formula	symmetry	case	theory	result	experiment
MgZr4N5	I4/m	(001) slab	LDA	surface energy per unit area 1.74 J m-2	-
beta-Ag2MoO4	-	-	r2SCAN	formation energy per atom -1.31 eV atom⁻¹	formation enthalpy = -840.6 kJ/mol (298.15 K)
Sc5SbSe4	Immm	(011) slab	r2SCAN	surface energy per unit area 0.66 J m-2	-
Li2TaNbO6	R3	substitutional hafnium on the tantalum site (Hf(Ta))	the study of a defect (r2SCAN, along one configuration coordinate)	defect luminescence FWHM at room temperature 0.73 eV; defect electron-phonon coupling strength (Huang-Rhys S) 24.6	-